DFT results

formula & space group & method & net moment [μB/atom] \\
\hline
Ag$_{2}$ZrS$_{3}$ & C2/m, #12 & HSEsol & 0.00 \\
Ta$_{5}$OsSi$_{2}$ & I4/mcm, #140 & PBE & 0.00 \\
Ni$_{12}$Si$_{5}$ & I4/m, #87 & r2SCAN & 0.00 \\
CaPd3P2 & P-3m1 & r2SCAN & 0.00 \\
K$_{2}$AgTeI & R-3m, #166 & r²SCAN+rVV10 & 0.00 \\
cubic RbGeBr3 & Pm-3m & rev-vdW-DF2 & 0.00 \\
LiSrNbO4 & I-4 & HSE06 & 0.00 \\
ThUCu$_{2}$Ga$_{6}$ & P4mm, #99 & PBE & 0.28 \\
Na5Mn3P4 & P-42m & r2SCAN & 0.33 \\
Li$_{3}$Ni$_{2}$MnO$_{6}$ & C2, #5 & r²SCAN+U & 0.50 \\
SrSi & Pnma & r2SCAN & 0.00 \\
Ca3YSb3 & R3c & r²SCAN+rVV10 & 0.00 \\